{"compound": "Tl2H2TeSe", "space_group": "P-1", "method": "HISS", "remark": "doubtful: it includes the strain energy of another functional's geometry", "excess enthalpy over a mechanical mixture of P-1 TlHSe and P-1 TlHTe [meV per atom]": 4.519}